First-principles data

GGA-PBEsol predicts that Al_Si in LaCu2GeSi [I4mm, #107] (1 in every 5 substituted) has a N(E) within ~0.4 eV of E_F of 0.316 states/eV per atom.
r²SCAN gives Sn_Al (site 2 of 5) in Ru-Pt-Ni-Al compound RuPt2Ni2Al5 [P4mm, #99] (with 10% tin) a cell length a of 3.031 Å, a c lattice constant of 14.70 Å, an avg. dopant–NN distance (14 neighbors) of 2.856 Å and a per-atom volume change ΔV/V_0 of 2.917 %.
MS-PBEl gives a (110) slab of V-Co-Pd compound V2CoPd [P4/mmm, #123] (t_film = 7.4 Å) (remark: doubtful: it includes the strain energy of another functional's geometry) a specific surface energy of 2.53 J m⁻².
DFT-LDA gives Sb_Cd (site 1 of 2) in ordered Mg0.25Cd0.75Se0.5Te0.5 [Cmm2, #35] (1 in every 12 substituted) a net spin magnetic moment per cell of 0.926 μ_B and a maximum atom-resolved spin moment of 0.210 μ_B.